Task: estimate the r²SCAN result for interstitial Cl (Cl_i) in tantalum diboride [P6/mmm] (under 1 bar of Cl2, if no compound forms) (remark: not checked against measurements; the real crystal is probably full of vacancies, unlike this ideal one; the small cell strains the interstitial, raising its energy).
Answer: base-10 logarithm of the solid solubility of chlorine at 100 °C in atoms per matrix atom -157.0, base-10 logarithm of the solid solubility of chlorine at 400 °C in atoms per matrix atom -89.3 and base-10 logarithm of the solid solubility of chlorine at 800 °C in atoms per matrix atom -57.9

Q: What does r2SCAN+rVV10 on rescaled r2SCAN geometries give for interstitial Cl (Cl_i) in niobium nitride [P-6m2] (Cl takes a site of N and pushes that atom out, under 1 bar of Cl2, if no compound forms) (remark: not checked against measurements; the small cell strains the interstitial, raising its energy)?
A: The base-10 logarithm of the solid solubility of chlorine at 100 °C in atoms per matrix atom is -112.8, the base-10 logarithm of the solid solubility of chlorine at 400 °C in atoms per matrix atom is -64.6 and the base-10 logarithm of the solid solubility of chlorine at 800 °C in atoms per matrix atom is -42.2.